With r²SCAN, we obtain for K2La2Ti3O10 (I4/mmm) a frequency of the most intense IR-active phonon of 43 cm-1, an absolute infrared intensity of the most intense band of 4630 km/mol, a total integrated IR intensity of 22219 km/mol and a highest infrared-active longitudinal optical mode frequency of 884 cm-1.
With r2SCAN+rVV10, we obtain for trigonal ordered Hg₀.₅Cd₀.₅Te (P3m1) a thermal pressure coefficient along the a axis at 300 K of 0.44 MPa/K, a thermal pressure slope ∂Pth/∂T along b at 300 K of 0.44 MPa/K and a c-axis thermal pressure coefficient at 300 K of 0.53 MPa/K.
Calculations on holes in tetragonal K₂LiN₃H₆ (P4₂/m) with r2SCAN + SOC (remark: The holes are so heavy that they may hop rather than move in bands, which the calculation assumes) yield a Seebeck coefficient (1e+18 cm⁻³ doping, 600 K) of 823 μV K⁻¹, a Seebeck coefficient (1e+19 cm⁻³ doping, 600 K) of 624 μV K⁻¹, a Seebeck coefficient (1e+20 cm⁻³ doping, 600 K) of 426 μV K⁻¹ and a Seebeck coefficient (1e+21 cm⁻³ doping, 600 K) of 227 μV K⁻¹.
With r2SCAN + SOC, we obtain for electrons in ZrCuSiAs (P4/nmm) (remark: The undoped crystal's own electrons and holes change the coefficient by 10 μV/K or more up to 10²¹ per cm³ at 300 K, up to 10²¹ at 600 K and up to 10²¹ at 900 K, and the second set's often at heavier doping and lower temperature too. Those values hang on the overlap, and on giving electrons and holes the same relaxation time. r2SCAN can close a real gap. HSE06 gives these bands no gap) a Seebeck coefficient (1e+18 cm⁻³ doping, 600 K) of -14 μV K⁻¹, a Seebeck coefficient (1e+19 cm⁻³ doping, 600 K) of -14 μV K⁻¹, a Seebeck coefficient (1e+20 cm⁻³ doping, 600 K) of -14 μV K⁻¹ and a Seebeck coefficient (1e+21 cm⁻³ doping, 600 K) of -8 μV K⁻¹.
Calculations on rhombohedral YCa₂SbO₆ (R3̄) with r²SCAN yield a u_rms,∥c(Ca, 298 K) of 0.112 Å, a root-mean-square displacement of calcium perpendicular to the c axis at 298 K of 0.081 Å, a u_rms,∥c(Y, 298 K) of 0.066 Å, a root-mean-square displacement of yttrium perpendicular to the c axis at 298 K of 0.062 Å, a u_rms,∥c(Sb, 298 K) of 0.056 Å and a root-mean-square displacement of antimony perpendicular to the c axis at 298 K of 0.053 Å.
Calculations on holes in Ba3WO6 (R-3) with HSE06 + SOC (remark: The holes are so heavy that they may hop rather than move in bands, which the calculation assumes) yield a Seebeck coefficient (1e+18 cm⁻³ doping, 600 K) of 844 μV K⁻¹, a Seebeck coefficient (1e+19 cm⁻³ doping, 600 K) of 646 μV K⁻¹, a Seebeck coefficient (1e+20 cm⁻³ doping, 600 K) of 447 μV K⁻¹ and a Seebeck coefficient (1e+21 cm⁻³ doping, 600 K) of 251 μV K⁻¹.
Calculations on rhombohedral PtSr₄O₆ (R3̄c) with r²SCAN yield a Δa/a (%) per 1% ΔV/V of 0.37 and a relative change in cell parameter c (%) for a relative volume change of 1% of 0.26.
Calculations on orthorhombic MnZnBaSe₃ (Cmcm) (absolute temperature 300 K) with r2SCAN+rVV10 yield a median mean free path Λ of thermal energy carriers of 6.5 nm, a median group speed of heat-conducting phonon modes of 1.7 km/s and a median τph (heat carriers) of 4.1 ps.